{"compound": "MgNb₂Ir₃", "space_group": "P4/mmm", "method": "r²SCAN+D3(BJ)-ATM", "formation energy from the elements [eV/atom]": -0.55}
{"compound": "AlPOSe₃", "space_group": "P1", "method": "PBEsol", "formation energy from the elements [eV/atom]": -0.84}
{"compound": "V2Se5", "space_group": "P21/m", "method": "vdW-DF-cx", "remark": "doubtful: it includes the strain energy of another functional's geometry", "formation energy from the elements [eV/atom]": -0.40}
{"compound": "GeC7", "space_group": "P-43m", "method": "PET-OMat-S (machine-learned potential)", "formation energy from the elements [eV/atom]": 0.69}
{"compound": "Ta₂NbWRu₂", "space_group": "Cmmm", "method": "PET-OMAD-S (machine-learned potential)", "formation energy from the elements [eV/atom]": -0.27}
{"compound": "Ti₂WCu", "space_group": "P4/mmm", "method": "LDA", "formation energy from the elements [eV/atom]": -0.10}
{"compound": "VFeCoGa", "space_group": "F4̄3m", "method": "RPA@PBEsol", "remark": "doubtful: it includes the strain energy of another functional's geometry", "formation energy from the elements [eV/atom]": -0.26}
{"compound": "KCuO", "space_group": "Cmcm", "method": "r²SCAN+D3(BJ)-ATM", "formation energy from the elements [eV/atom]": -1.07}
{"compound": "CaYSi₂", "space_group": "Amm2", "method": "TPSS", "formation energy from the elements [eV/atom]": -0.71}
{"compound": "Cu6Se3S", "space_group": "R3", "method": "vdW-DF3-opt2", "formation energy from the elements [eV/atom]": -0.10}
{"compound": "ordered Sr₀.₂₅Ca₀.₇₅S", "space_group": "R3̄m", "method": "SevenNet-0 (machine-learned potential)", "formation energy from the elements [eV/atom]": -2.14}
{"compound": "La6Al2O", "space_group": "Fm-3m", "method": "HSE06", "formation energy from the elements [eV/atom]": -0.78}
{"compound": "In₂CoSn", "space_group": "P6₃/mmc", "method": "LDA", "remark": "doubtful: it includes the strain energy of another functional's geometry", "formation energy from the elements [eV/atom]": 0.21}
{"compound": "CaMg₂P₂O₈", "space_group": "R3̄", "method": "SevenNet-0 (machine-learned potential)", "formation energy from the elements [eV/atom]": -2.68}
{"compound": "MgCd₂Zn₂S₅", "space_group": "Imm2", "method": "HSE06", "formation energy from the elements [eV/atom]": -1.00}
{"compound": "K₂NaIrH₆", "space_group": "Fm3̄m", "method": "r²SCAN+D3(BJ)", "formation energy from the elements [eV/atom]": -0.48}
{"compound": "YSc₂InN₄", "space_group": "R3m", "method": "r2SCAN", "formation energy from the elements [eV/atom]": -1.56}
{"compound": "Pt₂Ni₄AlGe₅", "space_group": "I4/mmm", "method": "r2SCAN", "formation energy from the elements [eV/atom]": -0.09}
{"compound": "ZnLaPt₂Al₂", "space_group": "P3̄m1", "method": "r2SCAN", "formation energy from the elements [eV/atom]": -0.99}
{"compound": "KAgPbF₆", "space_group": "P312", "method": "AM05", "formation energy from the elements [eV/atom]": -1.94}
{"compound": "PbBe₃TeSSe₂", "space_group": "Cm", "method": "PBEsol", "formation energy from the elements [eV/atom]": -0.45}
{"compound": "CsKNaSb", "space_group": "P3̄m1", "method": "r2SCAN", "formation energy from the elements [eV/atom]": -0.57}
{"compound": "YNiSi₂", "space_group": "Amm2", "method": "r2SCAN", "formation energy from the elements [eV/atom]": -0.47}
{"compound": "PSCl", "space_group": "P3m1", "method": "rev-vdW-DF2", "formation energy from the elements [eV/atom]": -0.32}